Computed values

## tetragonal Nb3In6Si (space group P4bm)
DFT-r2SCAN results
remark: the magnetic order is undecided
maximum local magnetic moment: 0.81 μB
saturation magnetic polarisation J_s: 0.02 T
abs(P(E_F)): 1 %
E(lowest non-FM order) − E(FM): 0.0 meV per magnetic atom